Computed values

RhIr3O8 (P2/m), neutral Ir vacancy (site 1 of 2), 24-atom cell; PBE; mean outward relaxation of the nearest neighbours around the defect: 0.127 Å; maximum host-atom displacement Δr_max: 0.170 Å
TiSiC2 (P3m1, #156), P-on-C substitution (site 6 of 6), sublattice concentration 1/18; r2SCAN (remark: doubtful); net spin magnetisation per cell: 0.013 μB; max. atomic spin moment ms: 0.006 μB